DFT results

NaAs3 [R-3m] / DFT-LDA (remark: doubtful: the cell is unstable against strain in DFT) / single-crystal elastic constant C11: 12.62 GPa / single-crystal elastic constant C12: 29.89 GPa / single-crystal elastic constant C13: 19.44 GPa / single-crystal elastic constant C33: 39.22 GPa / single-crystal elastic constant C44: 1.43 GPa
δ-titanium dihydride [Fm-3m] / PET-OMat-S (machine-learned potential) (remark: doubtful: the cell is unstable against strain in DFT) / single-crystal elastic constant C11: 107.5 GPa / single-crystal elastic constant C12: 117.1 GPa / single-crystal elastic constant C44: 6.04 GPa
CuAg2Sn [Fm-3m] / PET-MAD-S 1.6 (machine-learned potential) / single-crystal elastic constant C11: 77.40 GPa / single-crystal elastic constant C12: 89.81 GPa / single-crystal elastic constant C44: 36.47 GPa
NbW3 [Pm-3m] / DFT (r2SCAN) (remark: doubtful: the cell is unstable against strain in DFT) / single-crystal elastic constant C11: -122.3 GPa / single-crystal elastic constant C12: 451.8 GPa / single-crystal elastic constant C44: -258.7 GPa
IrAgCu2 [P4/mmm] / MACE-MPA-0 (machine-learned potential) / single-crystal elastic constant C11: 279.1 GPa / single-crystal elastic constant C12: 46.47 GPa / single-crystal elastic constant C13: 152.1 GPa / single-crystal elastic constant C33: 251.7 GPa / single-crystal elastic constant C44: 87.43 GPa
AuNi2Si [Fm-3m] / DFT (PBEsol) (remark: doubtful: the cell is unstable against strain in DFT) / single-crystal elastic constant C11: 196.4 GPa / single-crystal elastic constant C12: 209.8 GPa / single-crystal elastic constant C44: -34.96 GPa
TiMoC [R3m] / MACE-MPA-0 (machine-learned potential) (remark: doubtful: the cell is unstable against strain in DFT) / single-crystal elastic constant C11: 371.9 GPa / single-crystal elastic constant C12: 150.4 GPa / single-crystal elastic constant C13: 125.6 GPa / single-crystal elastic constant C33: 300.8 GPa / single-crystal elastic constant C44: 0.94 GPa
SbAlP2 [P3m1] / DFT (PBEsol) (remark: doubtful: the cell is unstable against strain in DFT) / single-crystal elastic constant C11: 95.29 GPa / single-crystal elastic constant C12: 42.53 GPa / single-crystal elastic constant C13: 16.71 GPa / single-crystal elastic constant C33: 43.87 GPa / single-crystal elastic constant C44: -25.65 GPa
PtAg [P4/mmm], at the lattice parameters of PtZn / PET-MAD-S 1.6 (machine-learned potential) / single-crystal elastic constant C11: 304.3 GPa / single-crystal elastic constant C12: 265.5 GPa / single-crystal elastic constant C13: 320.0 GPa / single-crystal elastic constant C33: 332.4 GPa / single-crystal elastic constant C44: 177.1 GPa